First-principles data

Mg3PdCu2 (P4/mmm) by r2SCAN → width of the photon-energy range with hyperbolic dispersion 0.00 eV, interband ε2 averaged over 800–2500 nm 27
IrGa (C2/m) by r2SCAN → width of the photon-energy range with hyperbolic dispersion 0.00 eV, interband ε2 averaged over 800–2500 nm 24
Mg6RhAg (I4/mmm) by r2SCAN → width of the photon-energy range with hyperbolic dispersion 0.00 eV, interband ε2 averaged over 800–2500 nm 38
Y2PdZn3 (Pmm2) by r2SCAN → width of the photon-energy range with hyperbolic dispersion 0.00 eV, interband ε2 averaged over 800–2500 nm 46
Mg2Ir2Sn (Immm) by r2SCAN → width of the photon-energy range with hyperbolic dispersion 0.00 eV, interband ε2 averaged over 800–2500 nm 20
Sc2NiSn (P21/m) by r2SCAN → width of the photon-energy range with hyperbolic dispersion 0.00 eV, interband ε2 averaged over 800–2500 nm 35
HfNb5 (Cmmm) by r2SCAN → width of the photon-energy range with hyperbolic dispersion 0.00 eV, interband ε2 averaged over 800–2500 nm 38
ScWMo2 (Imm2) by r2SCAN → width of the photon-energy range with hyperbolic dispersion 0.00 eV, interband ε2 averaged over 800–2500 nm 46
NiAuAs2 (P-3m1) by r2SCAN → width of the photon-energy range with hyperbolic dispersion 0.00 eV, interband ε2 averaged over 800–2500 nm 43
SrMgPd2Al (I-4m2) by r2SCAN → width of the photon-energy range with hyperbolic dispersion 0.00 eV, interband ε2 averaged over 800–2500 nm 37
Mg7Ga4 (P-6m2) by r2SCAN → width of the photon-energy range with hyperbolic dispersion 0.19 eV, interband ε2 averaged over 800–2500 nm 33
Ba2Ag5Ga4 (C2/m) by r2SCAN → width of the photon-energy range with hyperbolic dispersion 0.00 eV, interband ε2 averaged over 800–2500 nm 33
Ba2Au3Ga4Al (P-4m2) by r2SCAN → width of the photon-energy range with hyperbolic dispersion 0.00 eV, interband ε2 averaged over 800–2500 nm 31
V4GeSiC2 (P-6m2) by r2SCAN → width of the photon-energy range with hyperbolic dispersion 0.00 eV, interband ε2 averaged over 800–2500 nm 36
YCoCuGe2 (I-4m2) by r2SCAN → width of the photon-energy range with hyperbolic dispersion 0.00 eV, interband ε2 averaged over 800–2500 nm 24
Ca2Rh4GeAs3 (P-4m2) by r2SCAN → width of the photon-energy range with hyperbolic dispersion 0.00 eV, interband ε2 averaged over 800–2500 nm 40
AgHf4S8 (R-3m) by r2SCAN → width of the photon-energy range with hyperbolic dispersion 0.53 eV, interband ε2 averaged over 800–2500 nm 0.17
Rh2PdGe2 (P4/mbm) by r2SCAN → width of the photon-energy range with hyperbolic dispersion 0.00 eV, interband ε2 averaged over 800–2500 nm 32
PdAu2Bi (P4/mmm) by r2SCAN → width of the photon-energy range with hyperbolic dispersion 0.00 eV, interband ε2 averaged over 800–2500 nm 32
MgPd6In5 (Cmmm) by r2SCAN → width of the photon-energy range with hyperbolic dispersion 0.00 eV, interband ε2 averaged over 800–2500 nm 6.2
PdPtAu4 (Amm2) by r2SCAN → width of the photon-energy range with hyperbolic dispersion 0.00 eV, interband ε2 averaged over 800–2500 nm 26
Ni8Sn2Sb (Immm) by r2SCAN → width of the photon-energy range with hyperbolic dispersion 0.00 eV, interband ε2 averaged over 800–2500 nm 37
Ca3Ag2Al7 (R-3m) by r2SCAN → width of the photon-energy range with hyperbolic dispersion 0.00 eV, interband ε2 averaged over 800–2500 nm 37
LuPb2 (I4/mmm) by r2SCAN → width of the photon-energy range with hyperbolic dispersion 0.00 eV, interband ε2 averaged over 800–2500 nm 30